* ordered Mg0.25Zn0.75Se (space group P-43m, no. 215), substitutional As impurity at the Se site, ordered alloy: DD-RSH-CAM distance between As and its nearest neighbor Se in the +5 charge state 2.41 Å, off-center distance of the As dopant, charge state +5 2.02 Å, distance between As and its nearest neighbor Se in the +3 charge state 2.41 Å, off-center distance of the As dopant, charge state +3 1.49 Å, distance between As and its nearest neighbor Se in the +2 charge state 2.40 Å, off-center distance of the As dopant, charge state +2 1.04 Å
* a Si dangling bond (backed by three O) near the interface of SiO2 on Si0.5Ge0.5(001) strained to Si, 3.6 Å into the amorphous SiO2 from interface 2, total charge 0, reaction: Si-H + H2O → Si-OH + H2: r2SCAN + harmonic transition-state theory (remark: one path at one site in one model; an end point may not be fully relaxed; the products have a lower arrangement; only H's modes are counted; no tunnelling; not checked against measurements) kinetic isotope effect on the reverse rate constant, k_H/k_D, at 125 °C 1.7, kinetic isotope effect on the reverse rate constant, k_H/k_D, at 400 °C 1.9
* OH_ad on the rhodium (111) facet already bearing Cp ligands at a surface density of 1.3 nm⁻², A = 1.57 nm²: RPBE//rev-vdW-DF2 (remark: the same calculation in rev-vdW-DF2 missed its lab check on clean surfaces) formation energy with H2O(g) and H2(g) as reference states 0.45 eV
* a-InGaO (In:Ga = 1:1), In atom (bonded to 5 O; 3.31 Å from the defect) at an O vacancy with one H 3.7 Å away (charge -1; as H on metal; the missing O was bonded to 1 In and 2 Ga; the metals nearest to the vacant site are In at 1.5 Å, In at 2.0 Å, In at 2.4 Å, In at 3.3 Å and Ga at 3.3 Å): r²SCAN (remark: not checked against measurements; a learned potential made the glass; it may ionize in a larger cell; metals trap two of the electrons, and in HSE06 such forms are almost never as stable as charge +1; without the cell's charged background, about 0.2 eV higher per unit of positive charge; with the core hole its sign may differ) In 1s BE shift (initial state only) vs. mean In BE of the defect-free film 0.10 eV, ΔE_B(In 1s, initial state) with respect to the same site in the defect-free cell 0.05 eV